Formula & Method & Hf–I interatomic distance for the bond that reacts in the first reactant [Å] & Hf-I Mayer BO (reacting bond, reactant 1) & Hirshfeld stockholder charge of the first reactant's hafnium atom [e] & Internuclear distance of the reacting H–N bond in the second reactant [Å] & Mayer bond order (MBO) of the reactive H–N bond in the second reactant \\
\hline
protonolysis channel of the gas-phase HfI4 + (CH3)2NNH2 reaction leading to Hf(CH3N(CH3)NH)I3 + HI & ωB97X-D3(BJ) & 2.64 & 1.26 & 0.39 & 1.01 & 0.99 \\